According to PET-MAD-S 1.6 (machine-learned potential), La2PtAuGe4 (space group P-1) has a G_Hill of 26.82 GPa, a Hill-averaged Young's modulus of 72.35 GPa, a highest Γ-point phonon frequency of the simulation cell of 212.0 cm-1, an E_mix (ref. LaPtGe2 and LaAuGe2, both Cmcm) of 3.667 meV/atom, a Voigt-Reuss-Hill Poisson ratio ν_VRH of 0.349 and a longitudinal wave speed c_L in a polycrystal of 3.546 km s⁻¹.
At the PET-MAD-S 1.6 (machine-learned potential) level, Ba2CuAgAs2 (space group Amm2) shows a G_Hill of 18.69 GPa, a Hill-averaged Young's modulus of 48.49 GPa, a highest Γ-point phonon frequency of the simulation cell of 302.3 cm-1, a Voigt-Reuss-Hill Poisson ratio ν_VRH of 0.297, a longitudinal wave speed c_L in a polycrystal of 3.477 km s⁻¹ and a polycrystalline transverse sound velocity of 1.869 km s⁻¹.